DFT-PBE gives Tl₆VNbO₈ (Amm2) (ε_biax = +0.8% in the (001) plane) a volume of 21.9 Å³/atom.

PET-OMat-S (machine-learned potential) predicts that Ge₆O (P-31m) (P = 10 GPa) has a volume of 15.9 Å³/atom.

vdW-DF-cx predicts that InGa₃Te₂Se₂ (P3m1) has a volume of 28.9 Å³/atom.

DFT-PBE gives Cr₂MoN₃ (P-62c) a volume of 9.0 Å³/atom.